Computed values

Sn5Se7 [#12] was studied in r2SCAN+rVV10, where its Sn 5s orbital occupancy per atom equals 1.6, its centroid of the occupied Sn 5s PDOS (EF = 0) equals -6.74 eV, its Sn 5p orbital occupancy per atom equals 1.9, its Se 4p orbital occupancy per atom equals 4.5 and its centroid of the occupied Se 4p PDOS (EF = 0) equals -3.22 eV.

Within r²SCAN, ScAgSn [P-62m] is found to have a Sn 5p orbital occupancy per atom of 3.5 and a centroid of the occupied Sn 5p PDOS (EF = 0) of -2.78 eV.

Sr2Rh3AgBi4 [#115] was studied in r2SCAN+rVV10, where its Rh 4d orbital occupancy per atom equals 8.6, its centroid of the occupied Rh 4d PDOS (EF = 0) equals -2.05 eV, its Ag 4d orbital occupancy per atom equals 9.8, its centroid of the occupied Ag 4d PDOS (EF = 0) equals -5.35 eV, its Bi 6s orbital occupancy per atom equals 1.7 and its centroid of the occupied Bi 6s PDOS (EF = 0) equals -11.38 eV.

Mg3NiPd2In3 [#189] was studied in r²SCAN, where its Ni 3d orbital occupancy per atom equals 9.0, its centroid of the occupied Ni 3d PDOS (EF = 0) equals -1.72 eV, its Pd 4d orbital occupancy per atom equals 9.5, its centroid of the occupied Pd 4d PDOS (EF = 0) equals -3.08 eV, its In 5s orbital occupancy per atom equals 1.4 and its centroid of the occupied In 5s PDOS (EF = 0) equals -5.78 eV.